Si dangling bond (backed by three C) with added OH near the interface of SiO2 on the polar faces of 4H-SiC, at a depth of 0.8 Å in 4H-SiC, measured from interface 1 between its Si face (0001) and SiO2 by HSE06 hybrid DFT (remark: one site in one model; the site was built around H, so may be tight; a lower structure may be missing; not checked against measurements) → OH binding energy (positive = bound) vs. the free radical, charge state 0 before and after 4.68 eV, binding energy (positive if bound) relative to a free OH radical (Fermi level at the VBM of 4H-SiC) 2.96 eV, binding energy (positive if bound) relative to a free OH radical (Fermi level at mid-gap of 4H-SiC) 4.53 eV, binding energy (positive if bound) relative to a free OH radical (Fermi level at the CBM of 4H-SiC) 4.60 eV
an O dangling bond (backed by one Si) with added OH near the interface of SiO2 on Si(001), 4.0 Å into the amorphous SiO2 from interface 1 by HSE06 hybrid DFT (remark: one site in one model; the site was built around H, so may be tight; a lower structure may be missing; not checked against measurements) → binding energy (positive if bound) relative to a free OH radical (Fermi level at the VBM of Si) 1.35 eV, binding energy (positive if bound) relative to a free OH radical (Fermi level at mid-gap of Si) 0.78 eV, binding energy (positive if bound) relative to a free OH radical (Fermi level at the CBM of Si) 0.22 eV